ZnAl2Se3S (No. 1) (absolute temperature 600 K) was studied in r²SCAN, where its phonon frequency below which 50% of the heat is carried for a grain size of 100 nm equals 52 cm^-1 and its phonon frequency below which 90% of the heat is carried for a grain size of 100 nm equals 99 cm^-1.
Within r²SCAN, Sm2(CN2)3 (No. 12) (absolute temperature 300 K) is found to have a phonon frequency below which 50% of the heat is carried for a grain size of 100 nm of 81 cm^-1 and a phonon frequency below which 90% of the heat is carried for a grain size of 100 nm of 172 cm^-1.
FeOCl-type ZrNBr (absolute temperature 300 K) was studied in r²SCAN+rVV10, where its phonon frequency below which 50% of the heat is carried for a grain size of 100 nm equals 118 cm^-1 and its phonon frequency below which 90% of the heat is carried for a grain size of 100 nm equals 511 cm^-1.
Within r²SCAN+U+rVV10, NiS2O6F2 (P-3) (at 300 K) is found to have a phonon frequency below which 50% of the heat is carried for a grain size of 100 nm of 66 cm^-1 and a phonon frequency below which 90% of the heat is carried for a grain size of 100 nm of 209 cm^-1.
Within r²SCAN+U, CaNi2F6 (No. 162) (absolute temperature 300 K) is found to have a phonon frequency below which 50% of the heat is carried for a grain size of 100 nm of 103 cm^-1 and a phonon frequency below which 90% of the heat is carried for a grain size of 100 nm of 227 cm^-1.
Ba2Co(BO3)2 (No. 12) (absolute temperature 300 K) was studied in r²SCAN+U, where its phonon frequency below which 50% of the heat is carried for a grain size of 100 nm equals 67 cm^-1 and its phonon frequency below which 90% of the heat is carried for a grain size of 100 nm equals 242 cm^-1.
Within r²SCAN, LaY(AsO4)2 (No. 82) (absolute temperature 600 K) is found to have a phonon frequency below which 50% of the heat is carried for a grain size of 100 nm of 85 cm^-1 and a phonon frequency below which 90% of the heat is carried for a grain size of 100 nm of 253 cm^-1.
Within r²SCAN, Ga2GeS (No. 122) (absolute temperature 300 K) is found to have a phonon frequency below which 50% of the heat is carried for a grain size of 100 nm of 61 cm^-1 and a phonon frequency below which 90% of the heat is carried for a grain size of 100 nm of 130 cm^-1.